Calculated properties

When a (11-20) film of HgBiAs (about 8 Å thick, with In for the outermost Hg) is calculated with HSE12s (remark: doubtful: this k-mesh is coarse for a metal), the vacuum work function is 3.88 eV.

When the (1 1 0) facet of SnCu2Sc2 (Cmmm) (slab thickness = 3.9 Å) is calculated with r2SCAN+SOC, the vacuum work function is 3.50 eV.

When the (1 0 0) facet of Ga3PtBa (I4mm) (slab thickness = 6.7 Å) is calculated with r2SCAN+D3(BJ)+SOC, the vacuum work function is 3.49 eV.

When a (100)-oriented slab of Zn2Ca2Sr (film thickness ~9 Å, plane indexed on the ordered lattice, Li replacing the outermost Ca atoms) is calculated with HSE06, the vacuum work function is 2.69 eV.

We ran PBEsol on an isolated sheet of Ga2Fe2S5 and found that its vacuum work function is 3.79 eV.

We ran r2SCAN on the (1 1 0) facet of Zn4Ag3Rh (P4/mmm) (slab thickness = 4.3 Å) and found that its vacuum work function is 4.40 eV.

When the (1 0 0) facet of UAsS (P4/nmm) (slab thickness = 9.5 Å) is calculated with PBEsol, the vacuum work function is 3.73 eV.

We ran PBEsol on the (10-10) surface of Zr3Ti3SiAs2 (P-62m) (6.0 Å film) and found that its vacuum work function is 3.63 eV.

We ran r2SCAN+rVV10 on the (010) surface of Mn2B (Fddd) (3.5 Å film) and found that its vacuum work function is 3.81 eV.

When the (1 0 0) facet of InAgAuPd (I-4m2) (slab thickness = 8.3 Å) is calculated with r2SCAN+SOC, the vacuum work function is 4.44 eV.

When Al substituting for Pt (site 1 of 2) in a sheet of Pt2TiHfSe8 (sublattice concentration 1/4) is calculated with PBEsol, the vacuum work function is 5.51 eV.

We ran PBEsol on the (1 1 0) facet of L21 InAu2Ho (slab thickness = 4.9 Å) and found that its vacuum work function is 3.58 eV.

We ran PBEsol on the (11-20) facet of AgV3S6 (R-3) (slab thickness = 10.9 Å) and found that its vacuum work function is 5.64 eV.

When the (1 1 0) facet of BiAuPd2 (Fm-3m) (slab thickness = 7.0 Å) is calculated with r2SCAN+SOC, the vacuum work function is 4.60 eV.

When the (0 0 1) facet of AlAg (P2_1/m) (slab thickness = 13.3 Å) is calculated with r2SCAN+D3(BJ)-ATM+SOC, the vacuum work function is 4.47 eV.

When the (11-20) surface of Sc2TeSe (P-6m2) (3.9 Å film) is calculated with PBEsol, the vacuum work function is 3.82 eV.

When the (0 0 1) facet of Zn4Ni2Y (P4_2/mnm) (slab thickness = 10.1 Å) is calculated with r2SCAN, the vacuum work function is 4.24 eV.

We ran PBEsol on a (110)-oriented slab of ZnAu2Ni (about 8 Å thick, with copper in place of the outermost gold) and found that its vacuum work function is 4.53 eV.

When the (0 0 1) facet of Mo2Sc2C3 (C2/m) (slab thickness = 15.5 Å) is calculated with TASK, the vacuum work function is 3.47 eV.

We ran LDA on Sb substituting for Te (next to 3 Ga) in a sheet of Ga4In2Te3S3 (sublattice concentration 1/9) (remark: doubtful) and found that its vacuum work function is 5.59 eV.

When the (010) surface of TiCoNi4Al4 (Cm) (4.1 Å film) is calculated with HSE06, the vacuum work function is 4.76 eV.

We ran WC on the (0 1 0) facet of Al6Co5Fe (Cmmm) (slab thickness = 12.0 Å) and found that its vacuum work function is 4.75 eV.

When the (100) surface of PtGaSi (P4/nmm) (10.2 Å film) is calculated with HSE06, the vacuum work function is 4.71 eV.

When a (110)-oriented slab of PdPtTe4 (~12 Å thick, indexed on the ordered crystal's axes) is calculated with r2SCAN, the vacuum work function is 4.80 eV.